First-principles data

compound  symmetry  system  functional  result
CuZrHfSi$_{4}$  -  (001)-cut slab, ~7 Å thick, indexed on the ordered crystal's axes, outermost Cu replaced by Ag  HSE06  computed band gap E$_{g}$ 0.00 eV
Zn$_{2}$Sc  P6$_{3}$/mmc, #194  -  vdW-DF-C09  D(E) averaged from about 0.4 eV below to about 0.4 eV above E$_{F}$ 0.840 states/eV per atom